Calculated properties

Ta6PtAl (Pm-3)
functional: r2SCAN
calculated density: 15.68 g/cm³
mean nearest-neighbour distance: 2.657 Å
cell length a: 5.173 Å
⟨d⟩ from the Ta site to its 14 NNs: 3.006 Å

Pb3CdS4 (Pmn21)
functional: HSE06
calculated density: 7.002 g/cm³
mean nearest-neighbour distance: 2.739 Å
cell length a: 11.56 Å
cell parameter along the b axis: 5.937 Å
unit-cell parameter c: 5.957 Å
⟨d⟩ from the Cd site to its 6 NNs: 2.895 Å

triclinic C17Fe5O16Pt (P-1, no. 2)
functional: HSE06+D3
calculated density: 2.675 g/cm³
mean nearest-neighbour distance: 1.263 Å
cell length a: 9.049 Å
cell parameter along the b axis: 9.386 Å
unit-cell parameter c: 15.21 Å
⟨d⟩ from the Pt site to its 3 NNs: 2.003 Å

rhombohedral Ni5Zn (R32, no. 155)
functional: r2SCAN
calculated density: 9.149 g/cm³
mean nearest-neighbour distance: 2.467 Å
cell length a: 4.304 Å
unit-cell parameter c: 12.18 Å
minimum distance from Ni to any other atom: 2.458 Å